First-principles data

With r2SCAN+rVV10 with HSE06 band edges, we obtain for Pnnm RuAs2(001) on I-42d CuGaSe2(101) a band offset VBM(RuAs2) − VBM(CuGaSe2) of 0.318 eV and a band offset CBM(RuAs2) − CBM(CuGaSe2) of -0.0481 eV. With r2SCAN+rVV10 with HSE06 band edges, we obtain for a film of platinum(II) sulfide (100) on hexagonal molybdenum ditelluride (0001) a band offset VBM(PtS) − VBM(MoTe2) of 0.516 eV and a band offset CBM(PtS) − CBM(MoTe2) of 0.874 eV. With r2SCAN+rVV10 with HSE06 band edges, we obtain for a film of Sr2Sn(101) on monoclinic hafnium oxide (10-1) a band offset VBM(Sr2Sn) − VBM(HfO2) of 3.94 eV and a band offset CBM(Sr2Sn) − CBM(HfO2) of -1.20 eV. Calculations on a film of CdZnTe2(001) [zincblende (100)] on BaMg2P2(10-11), coincidence cell 2 with r2SCAN+rVV10 with HSE06 band edges yield a band offset VBM(CdZnTe2) − VBM(BaMg2P2) of 0.167 eV and a band offset CBM(CdZnTe2) − CBM(BaMg2P2) of -0.0600 eV. Calculations on a film of potassium hexachloroplatinate (100) on Ag2SiS3(001) with r2SCAN+rVV10 with HSE06 band edges yield a band offset VBM(K2PtCl6) − VBM(Ag2SiS3) of -1.86 eV and a band offset CBM(K2PtCl6) − CBM(Ag2SiS3) of -1.45 eV. With r2SCAN+rVV10 with HSE06 band edges, we obtain for a film of BaB2Se6(001) on copper tantalum telluride (100) a band offset VBM(BaB2Se6) − VBM(Cu3TaTe4) of -1.33 eV and a band offset CBM(BaB2Se6) − CBM(Cu3TaTe4) of -0.368 eV. Calculations on a film of zinc gallium selenide (100) on germanium(100) with r2SCAN+rVV10 with HSE06 band edges yield a band offset VBM(ZnGa2Se4) − VBM(Ge) of -1.19 eV and a band offset CBM(ZnGa2Se4) − CBM(Ge) of 0.564 eV. Calculations on F-43m GaSb(110) on P-4m2 Ga2AsP(112) [zincblende (110)] with r2SCAN+rVV10 with HSE06 band edges yield a band offset VBM(GaSb) − VBM(Ga2AsP) of 0.424 eV and a band offset CBM(GaSb) − CBM(Ga2AsP) of -0.722 eV. With r2SCAN+rVV10 with HSE06 band edges, we obtain for a film of NbBO4(110) on silicon(100) a band offset VBM(NbBO4) − VBM(Si) of -2.80 eV and a band offset CBM(NbBO4) − CBM(Si) of 0.388 eV. With r2SCAN+rVV10 with HSE06 band edges, we obtain for a film of zinc gallate (110) on cubic cadmium selenide (110) a band offset VBM(ZnGa2O4) − VBM(CdSe) of -2.15 eV and a band offset CBM(ZnGa2O4) − CBM(CdSe) of 0.876 eV. With r2SCAN+rVV10 with HSE06 band edges, we obtain for a film of rubidium iodide (100) on gallium arsenide (110) a band offset VBM(RbI) − VBM(GaAs) of -1.52 eV and a band offset CBM(RbI) − CBM(GaAs) of 1.78 eV. Calculations on a film of strontium oxide (100) on calcium oxide (100) with r2SCAN+rVV10 with HSE06 band edges yield a band offset VBM(SrO) − VBM(CaO) of 0.0739 eV and a band offset CBM(SrO) − CBM(CaO) of -0.463 eV. Calculations on P-3m1 Pr2O3(0001) on P41212 TeO2(110) with r2SCAN+rVV10 with HSE06 band edges (remark: 4f levels left out) yield a band offset VBM(Pr2O3) − VBM(TeO2) of -0.466 eV and a band offset CBM(Pr2O3) − CBM(TeO2) of 0.604 eV. With r2SCAN+rVV10 with HSE06 band edges, we obtain for a film of silver cobalt oxide (0001) on MgB9N(0001) a band offset VBM(AgCoO2) − VBM(MgB9N) of -0.846 eV and a band offset CBM(AgCoO2) − CBM(MgB9N) of -0.404 eV. Calculations on a film of InGaSb2(100) [zincblende (110)] on bismuth oxyfluoride (001) with r2SCAN+rVV10 with HSE06 band edges yield a band offset VBM(InGaSb2) − VBM(BiOF) of 3.51 eV and a band offset CBM(InGaSb2) − CBM(BiOF) of -0.578 eV. Calculations on a film of dicalcium germanide (100) on Ca4Bi2O(001) with r2SCAN+rVV10 with HSE06 band edges yield a band offset VBM(Ca2Ge) − VBM(Ca4Bi2O) of -0.524 eV and a band offset CBM(Ca2Ge) − CBM(Ca4Bi2O) of -0.753 eV. With r2SCAN+rVV10 with HSE06 band edges, we obtain for I-4m2 KGa3(112) on Fd-3m Si(100) a band offset VBM(KGa3) − VBM(Si) of 0.354 eV and a band offset CBM(KGa3) − CBM(Si) of -0.242 eV. Calculations on a film of hafnium silicate (101) on aluminum arsenide (110) with r2SCAN+rVV10 with HSE06 band edges yield a band offset VBM(HfSiO4) − VBM(AlAs) of -2.52 eV and a band offset CBM(HfSiO4) − CBM(AlAs) of 2.79 eV. With r2SCAN+rVV10 with HSE06 band edges, we obtain for a film of indium(III) selenide (10-10) on lanthanum vanadate (001) a band offset VBM(In2Se3) − VBM(LaVO4) of 2.77 eV and a band offset CBM(In2Se3) − CBM(LaVO4) of -0.483 eV. Calculations on a film of titanium dioxide (100) [P42/mnm] on silver oxide (100) with r2SCAN+rVV10 with HSE06 band edges yield a band offset VBM(TiO2) − VBM(Ag2O) of -1.22 eV and a band offset CBM(TiO2) − CBM(Ag2O) of 1.13 eV. With r2SCAN+rVV10 with HSE06 band edges, we obtain for a film of orthorhombic barium titanate (100) on calcium sulfide (100), coincidence cell 2 a band offset VBM(BaTiO3) − VBM(CaS) of -1.70 eV and a band offset CBM(BaTiO3) − CBM(CaS) of -1.58 eV. With r2SCAN+rVV10 with HSE06 band edges, we obtain for a film of cubic cadmium sulfide (110) on potassium antimonide (0001) a band offset VBM(CdS) − VBM(K3Sb) of -2.08 eV and a band offset CBM(CdS) − CBM(K3Sb) of -0.837 eV. With r2SCAN+rVV10 with HSE06 band edges, we obtain for a film of Si2CN4(100) on gallium fluoride (10-14) a band offset VBM(Si2CN4) − VBM(GaF3) of 4.45 eV and a band offset CBM(Si2CN4) − CBM(GaF3) of 2.46 eV. With r2SCAN+rVV10 with HSE06 band edges, we obtain for a film of rhombohedral molybdenum disulfide (0001) on zirconium oxysulfide (110) a band offset VBM(MoS2) − VBM(ZrOS) of 1.03 eV and a band offset CBM(MoS2) − CBM(ZrOS) of -1.04 eV.